{"formula": "polar orthorhombic hafnia", "sg": "Pca2_1", "case": "substitutional W impurity at the Hf site (W(Hf)), charge 0, spin 1, about C1 symmetry, nucleus: Hf with 7 O at 2.03 to 2.25 Å, 3.48 Å from the atom with the most spin", "xc": "PBEsol on HSE06 geometries", "remark": "the electron may be partly the host's own", "net spin within the atom's Voronoi cell [electrons]": 0.006}
{"formula": "Si (silicon)", "case": "S–S defect pair (S(Si)–S(Si)), charge +1, spin 1/2, about D3d symmetry, nucleus: Si with 4 Si at 2.35 to 2.37 Å, 2.36 Å from the atom with the most spin, mean of 12 alike", "xc": "DD-PBE0 on HSE06 geometries", "remark": "probably depends on the cell's size; sensitive to the k-mesh", "net spin within the atom's Voronoi cell [electrons]": 0.010}